First-principles data

trigonal LiCrOS (space group P3m1) by GGA-PBEsol (remark: not the ground state) → crystal density 3.720 g/cm³, average nearest-neighbour interatomic distance 2.193 Å, length of lattice vector a 3.123 Å, unit-cell edge length c 5.654 Å, mean distance between the chromium site and the 7 closest atoms 2.234 Å
tetragonal In2Al5As7 (space group I-4m2), -1.5% (110) biaxial strain by GGA-PBEsol → cell volume per atom 23.9 Å³/atom